compound	case	theory	average effective coordination number of N	mean bond length at N sites [Å]
Mg-Hf co-doped wurtzite AlN with 16.7% Mg and 16.7% Hf on the cation sites	(0001) layer biaxially strained by +3%, one Al$_{32}$Mg$_8$Hf$_8$N$_{48}$ quasirandom cell, no configurational averaging	r²SCAN+rVV10	3.8	1.963